compound	space group	theory	magnetization M [Bohr magnetons per atom]
Ba2ZnTeO6	C2/m, no. 12	r²SCAN+rVV10	0.00
Sc2TiNi3	Immm	r²SCAN	0.00
Zr26IrP27	Fm-3m, no. 225	r²SCAN	0.00
ordered TlHf0.125Ti0.875WO5F	Cm, no. 8	r²SCANh	0.00
SrMg12Zn23O36	Cm, no. 8	r²SCANh	0.00
TiGa2Al	P4/mmm, no. 123	r²SCAN	0.00
NbAs	P-6m2	r²SCAN	0.00
CoPd3Si8	Pm-3m	GGA-PBEsol	0.00